compound & symmetry & system & method & result \\
\hline
tetragonal LiBa$_2$GaP$_2$S & I-4m2, No. 119 & (118) surface plane & r2SCAN & specific surface energy 0.60 J m-2 \\
monoclinic ZrNb$_5$C$_5$ & C2/m, No. 12 & - & r2SCAN with the coupling to phonons & electronic specific heat coefficient γ calculated with r2SCAN 12.29 mJ/(mol K²) \\
tetragonal titanium(IV) oxide & P4$_2$/nmc, No. 137 & - & TASK & calculated smallest vertical gap minus fundamental gap at the TASK level 0.06 eV \\
Cs3SbTe4 & Pnma & - & r2SCAN+rVV10 & magnetization M 0.00 μB/atom \\
chalcopyrite BeSnAs$_2$ & - & - & r2SCAN & calculated electronic band gap 0.99 eV \\
rhombohedral Hf$_3$B$_4$N & R-3m, No. 166 & spin-orbit: if heavy & the Boltzmann equation for a metal (on r2SCAN's electron-phonon coupling, with PBEsol's spin-orbit correction) & resistivity due to electron-phonon scattering at 300 K 11.81 micro-ohm cm; ρ$_{ph}$(300 K) along the best-conducting direction (r2SCAN, SOC-corrected where applicable) 11.67 micro-ohm cm; resistivity anisotropy ρ$_{max}$/ρ$_{min}$ (r2SCAN, with any spin-orbit correction) 1.04; r2SCAN electron mean free path at 300 K, including any spin-orbit correction 14.3 nm; Drude relaxation time at 300 K (r2SCAN, with any spin-orbit correction) 15.8 fs; ρ(300 K) for 8 nm × 8 nm wire (r2SCAN, SOC-corrected where applicable) 31.6 micro-ohm cm \\
Li4Y2Zr3N7 & P-3m1 & - & r2SCAN & rigidity modulus 129 GPa; Young's modulus 305 GPa \\
tetragonal LaGaN$_2$ & I-42d, No. 122 & - & r2SCAN & ΔE$_f$ -0.96 eV/atom \\
monoclinic PtAuTe$_4$ & P2/m, No. 10 & - & r2SCAN+rVV10 & cell volume per atom 25.8 Å³ per atom \\
Rb2FeGeO4 & I-4 & - & r2SCAN+U & strongest IR peak position 701 cm⁻¹; integrated intensity of the strongest infrared band 1437 km/mol per formula unit; total IR intensity per unit volume 31.49 km/mol per Å³; fraction of the total IR intensity in the strongest line 35 %; ω$_{max}$(Γ) without LO-TO splitting 776 cm⁻¹ \\
YCuSi2 & Cmcm & - & r2SCAN+rVV10 & bulk elastic modulus 116 GPa \\
cubic Zr$_7$TaN$_8$ & Fm-3m, No. 225 & - & PBEsol & ω$_{ln}$ 26.8 meV; λ$_L$ (clean limit) 33 nm; ξ$_0$ (clean limit) 62 nm; superconducting gap anisotropy on the Fermi surface 42 %; λ⟨ω²⟩ 1145 meV² \\
Cu5Zn4Al & R-3m & - & r2SCAN & mass per unit volume 8.04 g/cm^3; decomposition energy ΔE$_d$ (compound minus competing phases) 17 meV per atom; cohesive energy 3.04 eV/atom; total DOS at the Fermi energy 0.22 per eV per atom \\
rhombohedral Zr$_2$BS & R-3m, No. 166 & (0001) surface plane & r2SCAN & workfunction 4.82 eV \\
CsScTe2 & R-3m & temperature: 900, bands: hse06, carriers: electrons, doping: 19 & perturbation theory (r2SCAN) & ion-clamped dielectric constant passed to AMSET 6.9 \\
tetragonal CsAu$_4$Ga$_4$ & I4/m, No. 87 & (310) surface plane & r2SCAN & workfunction 3.46 eV \\